Ta$_{2}$AuZn (P4mm, No. 99) by DFT (r2SCAN) -> mean atomic volume 17 Å³/atom
C2H9AgN2O2 (P2_1/c) by r2SCAN+rVV10 -> mean atomic volume 9 Å³/atom
SrB$_{2}$Se$_{4}$ (Cc, No. 9) by DFT (r2SCAN) -> mean atomic volume 24 Å³/atom
Ba$_{2}$Pt$_{3}$Sn$_{4}$Ge (P$\bar{4}$m2, No. 115) by DFT (r2SCAN) -> mean atomic volume 25 Å³/atom
Mo2Mn3Si (P63/mmc) by DFT (r2SCAN) -> mean atomic volume 13 Å³/atom
CsTl$_{2}$NpBr$_{8}$ (P2/m, No. 10) by r2SCAN+rVV10 -> mean atomic volume 37 Å³/atom
Sm$_{6}$RuO$_{12}$ (R$\bar{3}$, No. 148) by DFT (r2SCAN) -> mean atomic volume 14 Å³/atom
MnGaSe$_{3}$ (C2/m, No. 12) by r2SCAN+rVV10 -> mean atomic volume 24 Å³/atom
BaAg$_{6}$Si$_{2}$ (P4/mmm, No. 123) by DFT (r2SCAN) -> mean atomic volume 20 Å³/atom
CsHg$_{2}$Br (P2$_{1}$/m, No. 11) by r2SCAN+rVV10 -> mean atomic volume 37 Å³/atom
C14H12ClNO2S (P-1) by r2SCAN+rVV10 -> mean atomic volume 10 Å³/atom
Y$_{2}$AgZn$_{5}$ (Cmcm, No. 63) by DFT (r2SCAN) -> mean atomic volume 19 Å³/atom
Ba4Ti2IrO10 (Cmce) by DFT (r2SCAN) -> mean atomic volume 15 Å³/atom
La$_{3}$Se$_{2}$S (P$\bar{3}$m1, No. 164) by r2SCAN+rVV10 -> mean atomic volume 27 Å³/atom
UZrSe$_{4}$ (C2/m, No. 12) by r2SCAN+rVV10 -> mean atomic volume 29 Å³/atom
ZrPd3Au4 (Immm) by DFT (r2SCAN) -> mean atomic volume 17 Å³/atom